Task: estimate the r2SCAN result for HfTiMoAl (F-43m).
Answer: real part of the relative permittivity at 633 nm 3.7 and dielectric loss factor ε″ at 633 nm wavelength 20

Q: What does r2SCAN give for ZrTiSbAs (P63mc)?
A: The real part of the relative permittivity at 633 nm is 5.1 and the dielectric loss factor ε″ at 633 nm wavelength is 18.

Task: estimate the r2SCAN result for Li2RhGe2 (R-3m).
Answer: real part of the relative permittivity at 633 nm -4.3 and dielectric loss factor ε″ at 633 nm wavelength 19

Q: What does r2SCAN give for cubic Co2TaZn (Fm-3m, cubic)?
A: The real part of the relative permittivity at 633 nm is 16 and the dielectric loss factor ε″ at 633 nm wavelength is 22.

Q: What does r2SCAN give for CaPt2Al9 (I41/amd)?
A: The real part of the relative permittivity at 633 nm is -9.2 and the dielectric loss factor ε″ at 633 nm wavelength is 31.

Task: estimate the r2SCAN result for tetragonal NdNi2Sb2 (P4/nmm, tetragonal).
Answer: real part of the relative permittivity at 633 nm 0.04 and dielectric loss factor ε″ at 633 nm wavelength 19

Task: estimate the r2SCAN result for monoclinic LaSi2Zn3 (C2/m, monoclinic).
Answer: real part of the relative permittivity at 633 nm -0.88 and dielectric loss factor ε″ at 633 nm wavelength 26

Q: What does r2SCAN give for monoclinic AsP2Sc6Te3 (C2/m, monoclinic)?
A: The real part of the relative permittivity at 633 nm is 6.3 and the dielectric loss factor ε″ at 633 nm wavelength is 9.4.